DFT results

According to r²SCAN, MgTa2Pd9 [I4/mmm] has a formation energy of -0.5 eV per atom.